DFT results

reaction (CH3)2NNH2* → N(CH3)2* + NH2* on Ru(0001) precovered with 1.3 dmbd per nm², 1.59 nm² cell, dmbd: 2,3-dimethylbutadiene; r²SCAN+rVV10//rev-vdW-DF2 (remark: the same calculation in rev-vdW-DF2 missed its lab check on clean surfaces' barriers; any barrier to entering the layer is left out); energy of the transition state relative to the gas-phase reactant: -1.27 eV
pristine (110) facet of Nb, ordered monolayer of the carboxylic acid C9H18O2 (R-COOH → RCOO* + ½ H2, R = octyl), 4.34 molecules/nm², 1 per cell; BEEF-vdW on rev-vdW-DF2 geometries (remark: this kind of calculation missed its lab check; such changes were mostly too negative; a carboxylate has bent over, and binds through its carbon too); change in work function on coating: -1.09 eV
threefold As with two Ga and one As neighbour, carrying a dangling bond, near the interface of Al$_{2}$O$_{3}$ on As-terminated GaAs(001), 1.6 Å into the GaAs from interface 2, the lower As-terminated (001) face of GaAs against Al2O3, total charge 0, reaction: As-H + H2O → As-OH + H2; HSE06 hybrid DFT (remark: one path at one site in one model; a route with other bond changes is lower; an end point may not be fully relaxed; more than one step, with one saddle converged; a lower spin state wasn't relaxed; not checked against measurements); reverse barrier: 2.11 eV
amorphous In-Ga-Zn oxide (In:Ga:Zn = 2:3:1), In atom (bonded to 5 O; 2.74 Å from the defect) at interstitial H (charge +1; as a hydroxyl; nearest metals Ga at 2.6 Å, Zn at 2.6 Å, In at 2.7 Å, In at 2.7 Å and In at 2.7 Å); LAK on r²SCAN geometries (remark: such values missed their lab check, which had only other elements; a learned potential made the glass; the structure isn't a minimum in HSE06; includes a lasting rearrangement of the glass); quadrupole coupling C_Q of ¹¹⁵In: 232 MHz
reaction Mo(CH2CHCH2)Cp(CO)2* → Mo(CH2CCH2)Cp(CO)2* + H* on Mo(321) precovered with 6.6 CO per nm², supercell area of 1.67 nm²; RPBE//rev-vdW-DF2 (remark: an adsorbate's ring lies on the surface, and has nearly left its metal; the barrier may be far too high, as the path may not begin at the reactant's lowest pose); activation barrier from the adsorbed reactant: 0.84 eV
InGaZnO$_{4}$:W (R3m) at a doping concentration of 4.9×10²⁰ cm⁻³ (4% of Zn replaced), separate Ga and Zn layers, neutral dopants (periodic supercell), pristine r2SCAN lattice, site symmetry 3m, spin-orbit coupling excluded; LAK on r²SCAN geometries (remark: not checked against measurements); shift of the valence band edge on doping (aligned at the host's cores): -0.027 eV; spectral weight kept by the valence band edge: 82 %; share of the valence band edge on W: 0.1 %; spin splitting of the valence band edge (minority minus majority): 0.001 eV; shift of the conduction band edge on doping (aligned at the host's cores): -0.028 eV; spectral weight kept by the conduction band edge: 99 %
NbC [Fm-3m], V migration by the vacancy mechanism, on Nb's site, paired with a vacancy of Nb; r2SCAN meta-GGA (remark: not checked against measurements); solute-vacancy binding energy (positive if they attract): 0.06 eV
the aqueous oxidation of the Si-As bond of SiH2(OH)-AsH2 (a cluster model of arsenic-doped silicon) by H2O2 with F⁻, 3 further explicit waters, etchant at 1 mol/L, its parts already together, an alternative to the lowest path found, multistep oxidation; PBE0-D3(BJ)/SMD//B3LYP-D4 (remark: this method missed its lab check); Gibbs energy barrier at 25 °C (largest rise from the reactants or any minimum reached first): 61.2 kJ/mol
hexagonal La2O3 [P-3m1], N on O's site next to Zr on La's site, in its lowest form at each charge; r2SCAN meta-GGA (remark: not checked against measurements); relaxation volume (charge +3, Fermi level at the valence band top): 4.7 Å³; relaxation volume (charge +3, Fermi level at the conduction band bottom): 5.5 Å³
Si (silicon), Li at an interstitial site complexed with Zn at a substitutional site, charge 0, spin 1/2, about C1 symmetry, nucleus: Si with 3 Si at 2.33 to 2.37 Å, 1 Zn at 2.45 Å and 1 Li at 2.65 Å, 3.85 Å from the atom with the most spin; PBEsol on HSE06 geometries (remark: probably depends on the cell's size); net spin on the atom (in its Voronoi cell): 0.064 electrons
pristine iridium (111) substrate, O atom (in CO; bonded to C) of the adsorbed product of the step CCTBA → CO* + C11H10Co2O5* (CCTBA dissociates at its Co-C bond), adsorbed at a surface density of 0.98 × 10¹⁴ per cm²; PBEsol ΔSCF on r²SCAN+rVV10 geometries (remark: its lab check passed, but had no case like this; the product may have lower forms); core-level O 1s binding energy (from the Fermi level, calibrated to one measured line): 530.20 eV
(0001)-oriented beta-Si$_{3}$N$_{4}$ with surface concentrations of 6.0 NH$_{2}$/nm2 and 6.0 NH/nm2, reaction N-W(NtBu)2(NMe2)* + N2H4 → N-W(NtBu)2(NHNH2)* + HNMe2 (co-reactant's ligand exchange; following N-H* + W(NtBu)2(NMe2)2 → N-W(NtBu)2(NMe2)* + HNMe2; the grafted W is bonded to one NH of the surface), cell area 1.50 nm²; r²SCAN+rVV10; zero-point correction to the activation barrier (from the adsorbed state): -0.13 eV; zero-point correction to the transition-state energy (relative to the separated reactants): -0.11 eV; zero-point correction to the adsorption energy before reaction: 0.01 eV; zero-point correction to the reaction energy (from the separated reactants to the separated products): 0.02 eV
clean (001) face of TiSi$_{2}$ in the C54 structure, O atom (bonded to C, and to Si and Ti of the surface; one of 2 alike) of intact adsorbed Mo(CO)6, adsorbed at a surface density of 0.64 × 10¹⁴ per cm²; RPBE ΔSCF on r²SCAN+rVV10 geometries (remark: not checked against measurements; the thin slab distorts; the surface is metastable, as it has a lower form; at best metastable, as a reacted form is lower); core-level O 1s binding-energy shift (relative to O bonded to C in gaseous hexacarbonylmolybdenum, after adding the adsorbate-free surface's work function): -4.26 eV
Tl-doped Si$_{3}$Ge (P-4m2, 6.25% of Ge sites substituted, 7.5×10²⁰ cm⁻³), ordered-alloy model without spin-orbit coupling, periodic arrangement of neutral dopant atoms, undoped bulk r2SCAN cell dimensions; TASK on r²SCAN geometries (remark: the same calculation in HSE06 missed its lab check); optical effective mass along c (undoped host with as many holes in rigid bands): 0.314 m_e; optical effective mass perpendicular to c (undoped host with as many holes in rigid bands): 0.315 m_e
non-crystalline Ga-Zn oxide of metal composition Ga:Zn = 2:1, Ga atom (bonded to 4 O; 3.75 Å from the defect) at an O vacancy holding two H (charge 0; as two H on metals; the missing O was bonded to 2 Ga and 1 Zn; nearest metals Ga at 1.7 Å, Zn at 1.8 Å, Ga at 2.1 Å, Ga at 3.0 Å and Ga at 3.3 Å); LAK on r²SCAN geometries (remark: such values missed their lab check; a learned potential made the glass); quadrupole coupling C_Q of ⁷¹Ga: 10.3 MHz
amorphous In-Ga-Zn oxide (In:Ga:Zn = 3:1:1), Ga atom (bonded to 4 O; 3.31 Å from the defect) at an O vacancy holding two H (charge +2; as one H on metal and a hydroxyl; the missing O was bonded to 2 In and 1 Ga; nearest metals Ga at 1.7 Å, In at 2.3 Å, In at 2.9 Å, In at 3.3 Å and Zn at 3.4 Å); LAK on r²SCAN geometries (remark: such values missed their lab check; a learned potential made the glass; includes a lasting rearrangement of the glass); quadrupole coupling C_Q of ⁷¹Ga: -16.6 MHz
the product complex of the gas-phase ligand exchange WBr5 + GeH4 → WHBr4 + GeH3Br, doublet; PBE0-D3(BJ)//ωB97X-D3(BJ) (remark: not checked against measurements; strong spin-orbit coupling is left out); enthalpy at 298 K relative to the separated reactants: -22.1 kJ/mol
ordered Hf$_{0.5}$Zr$_{0.5}$O$_{2}$ [P$\bar{1}$], Gd replacing Hf, ordered phase of the alloy; HSE06 hybrid DFT (remark: the host's gap may be too narrow; not checked against measurements; 4f levels left out); transition level above valence band (+1/-1): 0.85 eV; transition level below conduction band (+1/-1): 4.60 eV
CoSi2 [Fm-3m], cleavage through a sheet of interstitial B in the (111) plane, fluorite-type structure, 2.05 B per nm² or 1 per 4 primitive cells of the plane, neutral cell, cut between atomic planes 1.53 Å apart, with Si outermost on both sides; r2SCAN meta-GGA; rigid separation energy (at a rigid opening of 0.25 Å): 0.365 J/m²; rigid separation energy (at a rigid opening of 0.45 Å): 0.891 J/m²; rigid separation energy (at a rigid opening of 0.65 Å): 1.424 J/m²; rigid separation energy (at a rigid opening of 0.9 Å): 1.990 J/m²; rigid separation energy (at a rigid opening of 1.4 Å): 2.666 J/m²; rigid separation energy (at a rigid opening of 2.2 Å): 2.991 J/m²
α-quartz silica [P3$_{2}$21], H at an interstitial site complexed with Hf replacing Si, minimum-energy configuration at every charge state; HSE06 hybrid DFT (remark: not checked against measurements); lowest principal value of the elastic dipole (positive if it expands the crystal) (charge +1, Fermi level at the valence band top): -0.9 eV; middle principal value of the elastic dipole (positive if it expands the crystal) (charge +1, Fermi level at the valence band top): 4.5 eV; highest principal value of the elastic dipole (positive if it expands the crystal) (charge +1, Fermi level at the valence band top): 8.3 eV
aqueous cleavage of the Si-H bond of Si-H on the dimer of a nine-atom cage cut from Si(100) and capped with H (a cluster model of silicon) by F⁻, associative attack at 1 molar etchant, with 3 more water molecules included explicitly; B3LYP-D4/C-PCM (remark: this method missed its lab check); Gibbs energy rise at 25 °C (between the two points that set ωB97M-V's barrier): 150.2 kJ/mol
fluorinated monoclinic HfO$_{2}$(001) with 7.6 × 10¹⁴ bridging F atoms/cm², F atom (in C4F5; bonded to C, and to Hf of the surface) of reacted hexafluorobutadiene (split into C4F5 (on Hf and O) and F (on Hf)), adsorbed at a surface density of 0.95 × 10¹⁴ per cm²; PBEsol ΔSCF on r²SCAN+rVV10 geometries (remark: not checked against measurements; one of several forms of this termination; the surface is metastable, as it has a lower form; other products may be lower); core-level F 1s binding-energy shift (relative to F bonded to C in gaseous C4F6, F-C 1.35 Å): -0.32 eV
GaN (gallium nitride), H at an interstitial site complexed with Mn replacing Ga, charge 0, spin 5/2, about C3v symmetry, nucleus: N with 4 Ga at 1.99 to 2.00 Å and 1 Mn at 2.46 Å, 2.46 Å from the atom with the most spin; r²SCAN on HSE06 geometries (remark: in a test radical the isotropic part was over 25% off the all-electron value); isotropic ¹⁴N hyperfine coupling a: 6.28 MHz; axial ¹⁴N hyperfine coupling b (A∥ = a + 2b): 0.52 MHz
a single Ti adatom at a B step (with a triangular microfacet) of Hf(0001); transition-state theory on r²SCAN+rVV10 with PBEsol's prefactor (remark: this method missed its lab check on barriers; functionals disagree on its spin; the slab's magnetism may be an artefact); rate per path of descending the step by a hop (25 °C): 3.8e-09 s⁻¹; rate per path of descending the step by a hop (100 °C): 5.3e-05 s⁻¹; rate per path of descending the step by a hop (250 °C): 2.8 s⁻¹; rate per path of descending the step by a hop (400 °C): 1200 s⁻¹
amorphous In-Ga-Zn oxide (In:Ga:Zn = 1:3:6), O atom (bonded to 1 In and 3 Zn; 2.98 Å from the defect) at two interstitial H from a split H2 (charge 0; as one H on metal and a hydroxyl; the metals nearest to either H are Zn at 1.7 Å, Zn at 1.8 Å, Ga at 2.3 Å, Zn at 2.5 Å and In at 2.7 Å); HSE06 on r²SCAN geometries (remark: such values missed their lab check; a learned potential made the glass); quadrupole coupling C_Q of ¹⁷O: -2.60 MHz
amorphous phase of In-Ga-Zn-O with 1:4:1 cation stoichiometry, Zn atom (bonded to 5 O; 2.54 Å from the defect) at an O vacancy (charge 0; the missing O was bonded to 3 Ga and 1 Zn; nearest metals Ga at 1.4 Å, Ga at 1.8 Å, Ga at 2.4 Å, Zn at 2.5 Å and Ga at 3.7 Å); HSE06 on r²SCAN geometries (remark: such values missed their lab check; a learned potential made the glass); quadrupole coupling C_Q of ⁶⁷Zn: -32.4 MHz
C migration toward the Al-terminated (110) face of Al$_{3}$Ti from below, 1.4 C/nm², most stable site at 2.15–5 Å depth → most stable site at depth ≤ 2.15 Å; rev-vdW-DF2 (remark: not checked against measurements; a whole plane shifted sideways, so it may depend on the slab's size); overall barrier (without zero-point energy): 1.80 eV; zero-point correction to the barrier: -0.04 eV; rate prefactor (300 °C): 1e+13 s⁻¹
non-crystalline In-Zn oxide of metal composition In:Zn = 1:3, O atom (bonded to 4 Zn; 2.56 Å from the defect) at an O vacancy holding two H (charge 0; as two H on metals; the missing O was bonded to 1 In and 3 Zn; nearest metals In at 2.0 Å, Zn at 2.1 Å, Zn at 2.1 Å, Zn at 2.3 Å and In at 3.3 Å); r2SCAN meta-GGA (remark: not checked against measurements; a learned potential made the glass; with the core hole its sign may differ); initial-state O 1s binding-energy shift (relative to its element's mean in the defect-free film): 0.06 eV; initial-state O 1s binding-energy shift (relative to the same atom without the defect): -0.03 eV
RhSi (rhodium silicide) [Pnma], He bound to the Si vacancy, He coordinated by 4 Rh; r2SCAN meta-GGA (remark: rough, from a coarse k-mesh); relaxation volume: 0.0 Å³
H interstitial near the amorphous Al$_{2}$O$_{3}$/amorphous Si$_{3}$N$_{4}$ interface, on the a-Si$_{3}$N$_{4}$ side, 3.8 Å from interface 2, bonds: 1 N at charge +1, 1 Si at charge -1; r2SCAN meta-GGA (remark: one site in one model; a metastable level in HSE06; its rebonding leaves an atom further out short of a bond; the H stays a proton, with its electrons on the stack's own atoms; not converged with the cell's size; its depth differs with its charge; the same calculation in HSE06 missed its lab check); transition level above valence band of amorphous Si3N4 (0/-1): 0.15 eV
an O vacancy near the interface of HfSiO4 on Si(001), 2.9 Å into the amorphous HfSiO4 from interface 2, the lower (001) face of Si against HfSiO4, at a site bonded to 3 Hf, Fermi level at the VBM of Si, against O2 molecules; HSE06 hybrid DFT (remark: one site in one model; includes a wider rearrangement of the stack; the carrier is trapped on other atoms nearby; not converged with the cell's size; not checked against measurements); formation energy (charge +1): 4.97 eV
Al(CH3)2Cl adsorbed on Al/Ru-terminated RuAl(110); detailed balance with unit sticking on RPBE//rev-vdW-DF2 (remark: the same calculation in rev-vdW-DF2 missed its lab check on binding energies; some starts fell apart, so it may be short-lived); log10 of the desorption rate constant in s⁻¹ (200 °C): 9.5; log10 of the desorption rate constant in s⁻¹ (300 °C): 10.9; log10 of the desorption rate constant in s⁻¹ (400 °C): 11.9